DFT results

With WC, we obtain for RuAl (space group I4_1/amd) an electronic DOS in a window of about ±0.2 eV centered on the Fermi energy of 0.912 states/eV per atom and an average Fermi velocity of 3.306 10⁵ m/s.
Calculations on HfTaGa (space group Fmmm) with MACE-MPA-0 (machine-learned potential) yield an atomic volume of 18 Å³ per atom.
Calculations on GaSc3Se3Te3 (space group Pm) with r²SCAN+rVV10 (remark: without LO-TO splitting) yield a top zone-centre optical mode of 286 cm^-1.
With r²SCAN, we obtain for NbIr (space group P2_1/m) an electronic DOS in a window of about ±0.2 eV centered on the Fermi energy of 0.623 states/eV per atom, an average Fermi velocity of 5.047 10⁵ m/s, an isotropically averaged Drude plasma energy of 5.587 eV and a direction-averaged ρλ of 9.317 10⁻¹⁶ Ω m².
With PBEsol, we obtain for Mg2CdZnTe4 (space group R3m) a bulk modulus of 40 GPa.
Calculations on Ga3AlSbAs3 (space group Pmm2) with SCAN (remark: doubtful: it includes the strain energy of another functional's geometry) yield a ΔEf of -0.3 eV atom⁻¹.
With r²SCAN, we obtain for Zn6SeSTe4 (space group I222) a ΔEf of -0.5 eV atom⁻¹.
Calculations on LaMo2B2N (space group I4/mmm) with PET-OMAD-S (machine-learned potential) yield a minimum optical phonon frequency ω_min at the Γ point (imaginary modes negative) of 92.16 cm^-1.
Calculations on KRbIn2As2O (space group Cm) (shear strain of +0.75% between the [010] and [100] directions) with r²SCAN+rVV10 yield a calculated band gap of 1.3 eV.
Calculations on RbPtO6Cl (space group P312) (ε_[0001] = -1%, uniaxial) with r²SCAN yield a calculated band gap of 2.2 eV.
Calculations on MnFe (space group P4/mmm) with MEAM (force field) yield a mixing energy relative to Fe and Mn in the Fm-3m structure of -19.16 meV per atom.
Calculations on TiMoS4 (space group R3m) (ε_[1-100] = -2.4%, uniaxial) with r²SCAN+D3(BJ) yield an atomic volume of 18 Å³ per atom.